Simulation summary

chalcopyrite CuGaTe2
functional: DFT-HSE06
calculated band gap: 1.3 eV
measured: band gap 1.18 eV (chalcopyrite)